* tetragonal Zn2SnSe4 (I-4), vanadium atom occupying a tin lattice site, 1 in 5: r2SCAN meta-GGA substitution energy -0.37 eV
* SrCuPtGe2 (I-4m2), Bi substituting for Ge, 1 in 10: BEEF-vdW substitution energy 0.21 eV
* orthorhombic TiCo5 (Cmmm): BEEF-vdW (remark: doubtful) density of states within about 0.2 eV of the Fermi level 0.953 states/eV per atom, spin polarisation near the Fermi level -52.05 %, largest spin moment on one atom 1.445 μB
* trigonal ZrMoS2Te2 (P3m1), niobium atom occupying a molybdenum lattice site (NbMo), 1 in 4: r2SCAN meta-GGA density of states within about 0.4 eV of the Fermi level 0.337 states/eV per atom
* triclinic Pb2CdO2BrCl (P-1): rVV10 formation energy -1.33 eV/atom
* tetragonal Ca5Ge3H (I4/mcm), neutral hydrogen vacancy (VH), 36-atom cell: SOGGA11 density of states within about 0.4 eV of the Fermi level 0.489 states/eV per atom
* tetragonal Ir4Ni5 (I4/mmm), neutral nickel vacancy (VNi) (next to 6 Ir and 6 Ni), 27-atom cell, Ni-rich: r2SCAN meta-GGA formation energy 1.50 eV
* Ba2LaFe3O9 (P-3m1), neutral Fe vacancy (site 2 of 2), 45-atom cell: r2SCAN meta-GGA mean outward shift of the defect site's first shell of neighbours 0.246 Å, largest shift of a host atom 0.271 Å